HSE06 run on Fe2PbO4 [No. 227] (remark: not the ground state) finished: V/N = 13.0 Å³ per atom